Simulation summary

When 3R-molybdenum diselenide in R3m, #160 (-3% biaxial strain parallel to (0001), zero out-of-plane strain) is calculated with PBE+D3(BJ), the lowest optical phonon at the zone centre (negative if imaginary) is 172.2 cm⁻¹. We ran r²SCAN+D3(BJ) on W2SeTe3 in Pm (-1.5% uniaxial strain along [010]) and found that its longest distance from Se to its first shell of neighbours is 2.712 Å and its mean transverse strain is 0.485 %. When ordered Ge<sub>0.125</sub>Si<sub>0.875</sub>C in R3m, #160 (uniaxially strained by -2% along [0001]) is calculated with GGA-PBE, the volume is 10.5 Å³ per atom. We ran WC on SrHfO3 in Imma (+3% biaxial strain in the (001) plane, other dimensions held) and found that its energy relative to the unstrained cell is 26.81 meV/atom and its mean in-plane stress, positive in tension is 9.955 GPa. We ran GGA-PBE on La4Al3FeO12 in Im-3m (+2.4% biaxial strain in the (001) plane, other dimensions held) and found that its largest spin moment on one atom is 3.971 μB, its energy relative to the unstrained cell is 1.420 meV/atom and its mean in-plane stress, positive in tension is 5.369 GPa. When ordered CdS<sub>0.5</sub>Se<sub>0.5</sub> in P6<sub>3</sub>mc, #186 is calculated with GGA-PBEsol, the volume is 26.5 Å³ per atom. When TaSiC<sub>2</sub> in P3m1, #156 is calculated with SCAN (remark: doubtful: it includes the strain energy of another functional's geometry), the formation energy is 0.39 eV per atom. We ran rVV10 on τ-Hf<sub>2</sub>Co<sub>21</sub>B<sub>6</sub> and found that its net magnetic moment is 0.67 μB per atom. When Sc<sub>3</sub>GaC in Pm-3m, #221 is calculated with r2SCAN meta-GGA, the formation energy is -0.82 eV per atom. We ran SCAN on CrW<sub>2</sub>NbC<sub>4</sub> in Pmm2, #25 and found that its volume is 10.1 Å³ per atom. When YV<sub>4</sub>Tl<sub>8</sub> in I4/mmm, #139 is calculated with GGA-PBE, the net magnetic moment is 0.00 μB per atom. When Sn<sub>2</sub>SiGe<sub>3</sub> in Imm2, #44 (+0.5% isotropic strain within the (001) plane) is calculated with PET-OMat-S (machine-learned potential), the volume is 27.4 Å³ per atom.